amorphous InGaZnO4 (cooled at 3 K/ps), In atom (bonded to 5 O; 2.57 Å from the defect) at interstitial H (charge -1; as a hydroxyl; nearest metals In at 2.5 Å, Zn at 2.6 Å, In at 2.6 Å, Ga at 2.8 Å and Zn at 2.8 Å); LAK on r2SCAN geometries (remark: such values missed their lab check, which had only other elements; a learned potential made the glass; it may ionize in a larger cell; metals trap two of the electrons, and in HSE06 such forms are almost never as stable as charge +1); ¹¹⁵In quadrupole coupling C_Q (eQV_zz/h): 84 MHz